Formula, Space group, System, Functional, Remark, Result
hafnon (hafnium silicate), -, "Y_Hf, most favourable atomic arrangement for each defect charge", HSE06, the supercell may bias an open shell's anisotropy; not checked against measurements, "CTL (0/-1) referenced to the valence band edge, cell volume changed hydrostatically by -1.5% 0.293 eV; CTL (0/-1) referenced to the valence band edge, cell volume changed hydrostatically by +1.5% 0.328 eV; (0/-1) charge transition level above the VBM at -2% biaxial strain in the (001) plane 0.350 eV; (0/-1) charge transition level above the VBM at +2% biaxial strain in the (001) plane 0.271 eV; thermodynamic transition level (0/-1) relative to the valence band maximum, uniaxial stress along [100] giving -1% strain, energetically preferred orientation 0.323 eV; thermodynamic transition level (0/-1) relative to the valence band maximum, uniaxial stress along [100] giving +1% strain, energetically preferred orientation 0.306 eV"
OH-terminated amorphous Ta₂O₅ (4.7 OH nm⁻²), -, "reaction O-H* + MoO2Cl2 → O-MoO2Cl* + HCl, 1.27 nm² supercell", HSE06-D3(BJ)//r²SCAN+rVV10, not checked against measurements; one patch of a glass that a learned potential made; other bonds change too; the slab has a lower form, reaction energy from the separated reactants to the adsorbed products -1.43 eV; reaction energy from the separated reactants to the separated products -1.05 eV; desorption energy of the gaseous by-product 0.38 eV
single Ru adatom at a densely packed step edge of Rh(100), -, -, transition-state theory on PBEsol, the same calculation in r2SCAN+rVV10 missed its lab check on barriers; functionals disagree on its spin, Γ_hop per path on the terrace at 25 °C 8.3e-08 s⁻¹; Γ_hop per path on the terrace at 100 °C 0.00070 s⁻¹; Γ_hop per path on the terrace at 250 °C 21 s⁻¹; Γ_hop per path on the terrace at 400 °C 6400 s⁻¹
Pt4 cluster adsorbed on monolayer WSe₂, -, "most favorable adsorption geometry found, cluster unreacted with the surface", PBEsol, the same calculation in r2SCAN+rVV10 missed its lab check; the program warned about an electronic state, average energy per atom needed to remove all atoms of the cluster from the surface to vacuum as free atoms 4.10 eV
gas-phase reaction ZrCl3Br → ZrCl2Br + Cl, -, -, r²SCAN-D4//PBE0-D3(BJ), not checked against measurements, ΔH_diss(298 K) of the bond 480.7 kJ mol⁻¹
bare amorphous InGaZnO4, -, "surface Zn atom (bonded to 3 O, and to O of the adsorbate; 1.5 Å below the adsorbate-free surface's top heavy atom) beside intact adsorbed AlMe2(OiPr), coverage 0.86 per nm²", r²SCAN on r²SCAN+rVV10 geometries, "one small patch, and a learned potential made the glass", "Bader effective charge of zinc in the ground state 1.32 e; Q_Bader of Zn (final state, incl. core-hole charge) 1.91 e"
OH-terminated amorphous Al₂O₃ (7.2 OH nm⁻²), -, "reaction C2H5S2* + H* → ethanedithiol at a full inhibitor layer of 1,2-ethanedithiol (bound by ethanedithiol + OH* → C2H5S2* + H2O; 2.7 per nm²), 1.11 nm² supercell", transition-state theory on HSE06-D3(BJ)//r²SCAN+rVV10, r2SCAN+rVV10 missed its lab check on layers' densities and losses; one patch of a glass that a learned potential made; the reference surface relaxed to a lower form; the slab has a lower form, forward activation energy from the Arrhenius equation at 250 °C 0.28 eV; base-10 logarithm of the forward rate constant in s⁻¹ at 250 °C 10.5; log10(k_rev/s⁻¹) at 250 °C 10.1; activation energy from the local Arrhenius slope for gaseous product desorption at 250 °C 1.12 eV; base-10 logarithm of the product desorption rate constant in s⁻¹ at 250 °C 6.7
EtCp(ads) + O(ads) → cyclo[C(CHCH₃)CHCHCHCH](ads) + OH(ads) on Ir(211), -, -, r²SCAN+rVV10//rev-vdW-DF2, not checked against measurements, reaction energy at infinite separation of the adsorbed species -0.37 eV
low quartz (silica), -, "Mg_Si, charge -1, spin 1/2, about C1 symmetry, nucleus: Si with 4 O at 1.57 to 1.64 Å, 3.99 Å from the atom with the most spin", HSE06, "HSE06, which gave the structure, may spread the hole too far; the isotropic part lacks core polarization", isotropic HFCC of ²⁹Si 7.64 MHz; anisotropic part b of the silicon-29 hyperfine interaction (where A∥ = a + 2b) -0.89 MHz
"Mo(110)-(2×1)-O (θ = 1/2, 3-fold hollow sites)", -, "surface O atom (bonded to 2 Mo, and to Hf of the adsorbate; 0.5 Å above the adsorbate-free surface's top heavy atom) beside the adsorbed product of the step HfCl4 → HfCl3* + Cl*, θ = 0.89 nm⁻²", RPBE ΔSCF on r²SCAN+rVV10 geometries, "its lab check passed, but had no case like this; the product may have lower forms", O 1s core-electron binding energy (CEBE) from EF on a scale anchored to one measured line 530.43 eV
"Sn-doped m-Hf₀.₅Zr₀.₅O₂ (P21/c), 6.25 cat% Sn", -, "+2% biaxial strain relative to the polar phase's (001) plane, lowest-energy orientation for this phase, one Hf₁₅Zr₁₅Sn₂O₆₄ SQS cell", r²SCAN+rVV10, -, Born effective charge Z* of Sn (average) 4.55 e; Born effective charge Z* of Hf (average) 5.17 e; Born effective charge Z* of Zr (average) 5.25 e; Born effective charge Z* of O (average) -2.58 e
"process that consumes MoO₂Cl₂(g), 2 Si₂Cl₆(g) and 5 H₂(g) to deposit MoSi₂(s) and evolve 2 SiCl₃OH(g) and 8 HCl(g)", -, -, RPBE//rev-vdW-DF2, "this method missed its lab check, putting depositions too far uphill", electronic reaction energy ΔEr 1.71 eV; reaction Gibbs energy at 200 °C with all gaseous species at partial pressures of 1 bar 0.34 eV; reaction Gibbs energy at 300 °C with all gaseous species at partial pressures of 1 bar 0.02 eV; reaction Gibbs energy at 400 °C with all gaseous species at partial pressures of 1 bar -0.30 eV
"clean, 2×1-reconstructed (001) face of silicon", -, "gain peak (mostly the Si-H stretch of SiH2 bonded to two Si) in the infrared difference spectrum (after less before, reacting groups only, field normal to the surface, 20 cm-1 line width) of the step Si2H6(g) → Si2H5* + H* (at the two atoms of one dimer (bare Si and bare Si)), cell area 2.4 nm²", r²SCAN+rVV10, "not checked against measurements; this method's intensities are noisy on Si and Ge, and weak ones by twofold or more; the product may have lower forms", ΔIIR gained per cell (equal-height single line) 6.2 km/mol
outward H diffusion at NiSi₂(111) (Si-terminated), -, "2.0 H/nm², subsurface (≤ 2.58 Å deep) → surface, most stable site of each", r²SCAN+rVV10 on rescaled rev-vdW-DF2 geometries, not checked against measurements, overall activation barrier Ea (not ZPE-corrected) 0.28 eV
gaseous IrF3Cl⁻, -, "triplet, anion of: chlorotrifluoroiridium", ωB97X-D3(BJ), -, shortest central atom–ligand distance d(Ir–F) 1.867 Å; longest centre–ligand distance r_max(Ir–F) 1.946 Å; distance between Ir and Cl 2.297 Å; minimum Cl-Ir-F angle 91 degrees; maximum Cl-Ir-F angle 180 degrees; θ_min(F–Ir–F) 89 degrees
tantalum nitride (TaN), "P6̄m2, no. 187", "WC structure, strained along the (0001) normal, in-plane lattice vectors fixed", r2SCAN, -, smallest Christoffel matrix eigenvalue ρv² over all directions at 12% tensile strain 97.7 GPa
cobalt at the coincidence-lattice interface of copper (111) with the nitrogen-terminated (111) face of TiN, -, "solute replacing Cu, d = 0.8 Å from the interface plane, solute density 1/0.66 nm⁻², coincidence cell 4:3, twist 30°, ε(TiN) = -2.4%, -2.4%", r2SCAN, "not checked against measurements; an idealized interface, with no sites tried inside the TiN", segregation energy relative to a substitutional site in bulk Cu (negative = favorable segregation) -0.29 eV
the aqueous cleavage of the Si-Si bond of Si(OSiH3)3-SiH3 (a cluster model of silicon under its native oxide) by HF, -, "3 further explicit waters, etchant at 1 mol/L, associative path", ωB97M-V/C-PCM//B3LYP-D4, this method missed its lab check, ΔG of the product complex vs. separated reactants (25 °C) -94.9 kJ mol⁻¹
rhombohedral barium titanate, -, Cu_Ba, r²SCAN with HSE06 band edges, less sure for a partly filled d or f shell; the host's gap is unsure; this method missed its lab check, transition level ε(+/0) measured from the VBM 1.57 eV; transition level ε(+/0) measured down from the CBM 2.39 eV; transition level ε(0/−) measured from the VBM 2.64 eV; transition level ε(0/−) measured down from the CBM 1.32 eV
amorphous In-Ga-Zn oxide (In:Ga:Zn = 1:2:1), -, "In atom (bonded to 6 O at 2.09 to 2.24 Å), defect-free, quenched sample 1", r2SCAN, "such values missed their lab check, which had only other elements; a learned potential made the glass", C_Q (e²qQ/h) of ¹¹⁵In 64 MHz; asymmetry parameter η of the electric field gradient tensor 0.74
"Si0.5Ge0.5(100)-(2×1), with one H on each dimer atom, then modified (H replaced by F: 3.3 per nm²)", -, "recoil ejection of SiF from the surface, kick along the outward normal to the group SiF as a whole, which has 3 Si-Ge bonds to the surface and whose Si lies 1.52 Å below the highest atom, 1.22 nm² cell at 0 K, one trajectory after a recoil of 7.502 eV", r²SCAN molecular dynamics, -, spin magnetic moment within the atom-centered spheres of the SiF at 10.3 fs into the trajectory 0.00 μB; spin magnetic moment within the atom-centered spheres of the SiF at 20.8 fs into the trajectory 0.00 μB; spin magnetic moment within the atom-centered spheres of the SiF at 32.8 fs into the trajectory 0.00 μB; spin magnetic moment within the atom-centered spheres of the SiF at 47.8 fs into the trajectory 0.03 μB; spin magnetic moment within the atom-centered spheres of the SiF at 65.8 fs into the trajectory 0.00 μB; spin magnetic moment within the atom-centered spheres of the SiF at 85.3 fs into the trajectory 0.00 μB
amorphous HfO₂ with a surface OH density of 6.7 nm⁻², -, "surface O atom (bonded to H and Hf, and to Sn of the adsorbate; donating an H bond to O; level with the adsorbate-free surface's top heavy atom) beside intact adsorbed Sn(NMe2)4, θ = 0.84 nm⁻²", r²SCAN ΔSCF on r²SCAN+rVV10 geometries, "its lab check passed, but had no case like this; one small patch, and a learned potential made the glass; at best metastable, as a reacted form is lower; a bond of the surface opens", binding energy Eb of the oxygen 1s level with respect to the vacuum level of the surface without adsorbates (calibrated to one measured line) 535.59 eV; O 1s relative binding energy (substrate line set to zero) 1.24 eV; initial-state part of BE(O 1s) − BE(substrate O 1s) 0.54 eV; final-state contribution to the O 1s core-level shift relative to the substrate peak 0.70 eV
the reaction COH* → OH* + C* on Cu(111), -, -, rev-vdW-DF2, this method missed its lab check, "ETS − EIS, with the adsorbed reactant as initial state 2.16 eV"
vanadium–osmium neutral-atom pair in isolation, -, "lowest-energy state found, zero impact parameter, as a function of c.m. collision energy", scalar-relativistic PBE0, "not checked against measurements; lacks spin-orbit coupling, which matters here", internuclear separation at closest approach for E = 1 eV 1.559 Å; internuclear separation at closest approach for E = 3 eV 1.510 Å; internuclear separation at closest approach for E = 10 eV 1.399 Å; internuclear separation at closest approach for E = 30 eV 1.249 Å; internuclear separation at closest approach for E = 100 eV 1.042 Å